r²SCAN+D3(BJ) predicts that tetragonal CdZnK6H10 (space group I-42m, no. 121) has a mean electron effective mass of 0.60 m_e.
HISS gives a (0 0 1) slab of monoclinic CoMg4 (space group C2/c, no. 15) (3.9-Å-thick slab) a density of states within about 0.2 eV of the Fermi level of 0.286 states/eV per atom, a spin polarisation near the Fermi level of 0.43 % and a largest spin moment on one atom of 1.886 μB.
MACE-MPA-0 (machine-learned potential) gives Zn substituting for Ga in Ta4GaP (space group P4/mcc) (1 in 4) a substitution energy of 0.82 eV.
PBEsol predicts that a neutral Ca monovacancy in tetragonal ZnCu3Ca2Ge4 (space group P-4m2, no. 115) (30-atom supercell, referenced to the pure elements) has a formation energy of 3.52 eV.
SG4 predicts that Al at the Mg position (13-fold site) in orthorhombic CuPd2Mg5 (space group Pbam, no. 55) (sublattice concentration 1/20) has a density of states within about 0.4 eV of the Fermi level of 0.339 states/eV per atom.
r²SCAN+SOC predicts that a (1 1 0) slab of tetragonal CuAuPt4 (space group P4/mmm, no. 123) (7.8-Å-thick slab) has a work function of 5.45 eV.
PET-OMat-S (machine-learned potential) gives a neutral Al monovacancy (site 2 of 2) in orthorhombic Al3GaIn2Sb6 (space group Pmm2, no. 25) (48-atom supercell, referenced to the pure elements) a formation energy of 2.16 eV.
SevenNet-l3i5 (machine-learned potential) gives a (1 1 0) slab of tetragonal CuNiRu2 (space group P4/mmm, no. 123) (3.6-Å-thick slab) a surface energy of 1.58 J/m2.
HSE06+D3 predicts that a 2D sheet of monoclinic Pt2SnTiSe8 (space group Cm, no. 8) (2 monolayers) has an ionization energy of 5.82 eV.
rMS-RPBEl predicts that tetragonal GaFeLa2C (space group P4/mmm, no. 123) has a computed band gap of 0.00 eV.
M06-SX gives monoclinic Sn2AgScSe4 (space group P2/m, no. 10) a computed widest gap near the Fermi level of 0.864 eV and a computed gap between filled and empty levels of 0.864 eV.
r²SCAN+D3(BJ)-ATM+SOC gives a (1 1 0) slab of cubic cesium hexafluorotitanate (space group Fm-3m, no. 225) (9.5-Å-thick slab) an electron affinity of 3.39 eV.
HSE12s predicts that a neutral H interstitial in rhombohedral Pt3RhCa2 (space group R-3m, no. 166) (24-atom simulation cell) has a density of states within about 0.4 eV of the Fermi level of 0.434 states/eV per atom.
PBEsol predicts that VMoSi2Ge2 (space group Aem2) has a density of states within about 0.4 eV of the Fermi level of 0.338 states/eV per atom, a shear modulus (Hill average) of 144.0 GPa, a Young's modulus (Hill average) of 341.7 GPa, a highest zone-centre vibration of the computed cell of 354.2 cm⁻¹, an energy of mixing from VMoGe4 and VMoSi4 in the Cmme structure of 26.60 meV/atom and a Poisson's ratio (Hill average) of 0.186.
PBEsol predicts that a (1 1 0) slab of cubic RhMnTiGe (space group F-43m, no. 216) (8.4-Å-thick slab) has a mean distance to the nearest neighbour of 2.499 Å, a distance between the film's outermost nuclei of 6.561 Å and a shortest distance between two atoms of 2.476 Å.
SevenNet-0 (machine-learned potential) predicts that trigonal RhCsSe2 (space group P-3m1, no. 164) has an elastic constant C44 of 14.02 GPa, a Poisson's ratio (Hill average) of 0.340, a longitudinal speed of sound in a polycrystal of 3.498 km/s, a transverse speed of sound in a polycrystal of 1.723 km/s and an elastic Debye temperature of 191.6 K.